formula, case, theory, remark, result
"Mg-Ta co-doped h-BN-like AlN (25% Mg, 12.5% Ta of cation sites), constrained to be planar", "clamped to the wurtzite phase's (0001) plane at +2% biaxial strain, one quasi-random Al30Mg12Ta6N48 cell", r2SCAN+rVV10, -, Al effective coordination number 4.0; mean bond length of aluminum atoms 1.897 Å; Ta effective coordination number 4.4; mean bond length of tantalum atoms 1.974 Å; Mg effective coordination number 4.3; mean bond length of magnesium atoms 2.025 Å
antipolar orthorhombic (Pbca) ZrO2 with Al on 6.25% of the cation sites and Ta on 6.25% of the cation sites, "stress-free, one quasi-random Zr28Al2Ta2O64 cell", r2SCAN+rVV10, -, Al effective coordination number 5.2; mean bond length of aluminum atoms 1.965 Å; Zr effective coordination number 6.8; mean bond length of zirconium atoms 2.145 Å; Ta effective coordination number 6.7; mean bond length of tantalum atoms 2.046 Å
wurtzite AlN with Ca on 16.7% of the cation sites and Hf on 16.7% of the cation sites, "(0001) film at 0% biaxial strain, one quasi-random Al32Ca8Hf8N48 cell", r2SCAN+rVV10, -, Al effective coordination number 3.9; mean bond length of aluminum atoms 1.910 Å; Ca effective coordination number 4.0; mean bond length of calcium atoms 2.279 Å; Hf effective coordination number 4.0; mean bond length of hafnium atoms 2.047 Å
wz-AlN with a cation-site La concentration of 8.33%, "(0001) film at -3% biaxial strain, one quasi-random Al44La4N48 cell", r2SCAN+rVV10, -, Al effective coordination number 4.0; mean bond length of aluminum atoms 1.878 Å; La effective coordination number 4.0; mean bond length of lanthanum atoms 2.280 Å; N effective coordination number 3.7; mean bond length of nitrogen atoms 1.881 Å
anatase TiO2 with 1 Al for Ti and 1 Cl for O in 8 formula units, "lowest arrangement found, stress-free, space group P1", r2SCAN+rVV10, not checked against measurements, effective coordination number (ECoN) of Al 5.2; largest Al displacement magnitude u_max from ideal positions 0.20 Å; largest O displacement magnitude u_max from ideal positions 0.27 Å; largest Cl displacement magnitude u_max from ideal positions 0.62 Å
In-substituted wurtzite AlN (25% of all cation sites) with substitution limited to every second c-plane cation layer, "stress-free, Al36In12N48 cell", r2SCAN+rVV10, -, Al effective coordination number 4.0; mean bond length of aluminum atoms 1.912 Å; In effective coordination number 4.0; mean bond length of indium atoms 2.101 Å; N effective coordination number 3.8; mean bond length of nitrogen atoms 1.940 Å
zb-Al₀.₇₅Sc₀.₂₅N with 12.5% of the cations replaced by Ca and 4.17% of the N sites left vacant for charge compensation, "stress-free, one quasi-random Al30Sc12Ca6N46 cell", r2SCAN+rVV10, -, Al effective coordination number 3.8; mean bond length of aluminum atoms 1.903 Å; Sc effective coordination number 3.9; mean bond length of scandium atoms 2.079 Å; Ca effective coordination number 3.3; mean bond length of calcium atoms 2.273 Å
rock salt AlN with Gd on 4.17% of the cation sites, "stress-free, one quasi-random Al46Gd2N48 cell", r2SCAN+rVV10, -, Al effective coordination number 5.9; mean bond length of aluminum atoms 2.033 Å; Gd effective coordination number 6.0; mean bond length of gadolinium atoms 2.229 Å; N effective coordination number 5.8; mean bond length of nitrogen atoms 2.038 Å